DFT results

crystal  space group  case  method  remark  result
MgLaScIn  F$\bar{4}$3m, #216  $\mathrm{O_{i}}^{×}$, supercell of 32 atoms  DFT-HSE06  -  average DOS within approximately ±0.4 eV of the Fermi level 0.523 states/eV per atom
chalcopyrite AgAlTe$_2$  -  substitutional vanadium on the Ag site, 1/8 substitution  DFT-PBEsol  -  energy of substitution 1.81 eV
Ru$_3$ZnSi$_2$(1 0 1) slab  P4/mmm, #123  11.1-Å-thick slab  MS-PBEl  doubtful: it includes the strain energy of another functional's geometry  surface energy γ 2.58 J m⁻²
ScMoO2  R-3m  (11-20) surface, 9.1 Å film  vdW-DF-cx  doubtful: a missing or small moment may come from starting with too little spin, or none  work function φ 2.45 eV
ZrMoS2Te2  P3m1  In substituting for Mo, 1 in 4  rVV10  -  average DOS within approximately ±0.4 eV of the Fermi level 0.605 states/eV per atom
SrScPt2In  I-4m2  neutral C interstitial, 25-atom cell  MVS  -  average DOS within approximately ±0.4 eV of the Fermi level 0.518 states/eV per atom
RhAuCu$_{14}$  Amm2, #38  $\mathrm{v_{Cu}}^{×}$ (site 7 of 7), supercell of 48 atoms  DFT-r2SCAN  -  average DOS within approximately ±0.4 eV of the Fermi level 0.374 states/eV per atom
Cu$_8$Ge(1 0 0) slab  I4/mmm, #139  7.6-Å-thick slab  DFT-HSE06  -  work function φ 4.42 eV
ScPd$_5$Ag$_2$(1 0 0) slab  I4/mmm, #139  8.0-Å-thick slab  DFT-HSE06  -  average DOS within approximately ±0.2 eV of the Fermi level 0.279 states/eV per atom
Sc$_2$NbB$_6$  P6/mmm, #191  -  AM05  -  formation energy per atom -0.96 eV atom⁻¹
Hf2PtAu  P21/m  (100) surface, 10.2 Å film  DFT-HSE06  -  work function φ 3.93 eV
Zr$_3$SnN(1 0 0) slab  Cmcm, #63  6.9-Å-thick slab  r²SCAN+rVV10  -  average DOS within approximately ±0.2 eV of the Fermi level 0.707 states/eV per atom
Ni3InN  Pm-3m  P substituting for N, 25% P  DFT-HSE06  -  average DOS within approximately ±0.4 eV of the Fermi level 0.244 states/eV per atom
CaAuP(11$\bar{2}$0) slab  P6$_3$/mmc, #194  8.5-Å-thick slab  DFT-HSE06  -  IP 4.44 eV
RbCl$_2$F  P4/mmm, #123  -  DFT-PBEsol  doubtful  directionally averaged hole effective mass (harmonic mean) 2.269 m₀
HfNbCN  P4mm, #99  -  r²SCAN+D3(BJ)-ATM  -  average DOS within approximately ±0.4 eV of the Fermi level 0.334 states/eV per atom
Zr$_2$VN$_3$(0 1 0) slab  Immm, #71  6.7-Å-thick slab  DFT-PBEsol  -  mean nearest-neighbor separation 2.124 Å; film thickness measured between the outermost atomic centers 4.614 Å; smallest interatomic separation 1.925 Å
Ag$_5$Cu$_2$(1 0 1) slab  I4/mmm, #139  11.3-Å-thick slab  DFT-r2SCAN  -  mean nearest-neighbor separation 2.663 Å; film thickness measured between the outermost atomic centers 10.92 Å; smallest interatomic separation 2.403 Å
Ga$_5$NP$_3$As(11$\bar{2}$0) slab  R3m, #160  3.8-Å-thick slab  HISS  -  electron affinity χ 3.28 eV
Ni$_2$CuAl$_3$  P2$_1$/m, #11  $\mathrm{Al_{Ni}}^{×}$ (site 1 of 2), 24-atom supercell, referenced to the pure elements  vdW-DF2  doubtful: it includes the strain energy of another functional's geometry  defect formation energy 2.53 eV
CsGaSe$_2$  C2/c, #15  $\mathrm{Sn_{Ga}}$, 1/8 substitution  DFT-HSE06  doubtful: it includes the strain energy of another functional's geometry  energy of substitution 1.88 eV
CaY$_6$Se$_8$  Fm$\bar{3}$m, #225  -  r²SCAN+SOC  -  average DOS within approximately ±0.4 eV of the Fermi level 0.262 states/eV per atom
CsBeBr$_3$  Cmc2$_1$, #36  $\mathrm{Te_{Br}}$ (next to 2 Be), 1/18 substitution  DFT-r2SCAN  -  theoretical widest gap in the density of states around E$_F$ 3.294 eV; theoretical E$_{LUMO}$ − E$_{HOMO}$ 1.136 eV
Nb$_6$WRh  I4/mmm, #139  $\mathrm{Pt_{Rh}}$, 1/4 substitution  DFT-r2SCAN  -  a-axis length 4.592 Å; lattice parameter c 13.06 Å; avg. dopant–NN distance (8 neighbors) 2.817 Å; volumetric strain based on volume per atom 0.274 %